| formula | symmetry | method | result |
|---|---|---|---|
| Sr2LaYSe4 | P2/m | r2SCAN+rVV10 | interband ε2 (0.5 eV) 1.6; interband ε2 (0.75 eV) 6.9; interband ε2 (1 eV) 3.8; interband ε2 (1.25 eV) 1.6; interband ε2 (1.5 eV) 1.3; interband ε2 (2 eV) 1.8 |
| La2YInC | P4/mmm | DFT (r2SCAN) | field gradient Vzz (La) -30.1 ×10²¹ V/m²; field gradient's asymmetry (La) 0.10; quadrupole coupling size (La) 150 MHz; highest NQR line (La) 32.1 MHz; field gradient Vzz (Y) -23.8 ×10²¹ V/m²; field gradient's asymmetry (Y) 0.00 |
| monoclinic Co2Ni8Zn | C2/m, #12 | DFT (r2SCAN) | shear modulus 96.5 GPa; Young's modulus 251 GPa; Poisson ratio 0.30; density 9.18 g/cm³; hydrostatic bulk modulus 208 GPa; universal anisotropy index 1.2 |
| Tl2CuAsO4 | P21 | r2SCAN + spin-orbit coupling | r2SCAN gap with the coupling 1.83 eV |